DFT results

crystal & case & theory & remark & charge state with the lowest formation energy at every Fermi level in the In0.5Ga0.5As gap [e] \\
\hline
In on Al's site near the interface of Al2O3 on As-terminated In0.5Ga0.5As(001) & 5.1 Å into the amorphous Al2O3 from interface 1, the upper As-terminated (001) face of In0.5Ga0.5As against Al2O3, at a site bonded to 5 O & DFT-r2SCAN & one site in one model; shallow levels aren't counted & 0.00 \\
an As vacancy near the interface of pseudomorphic In0.5Ga0.5As on InP(001) & 9.6 Å into the In0.5Ga0.5As from interface 2, at a site bonded to 2 Ga + 2 In & DFT-HSE06 & one site in one model; shallow levels aren't counted & 1 \\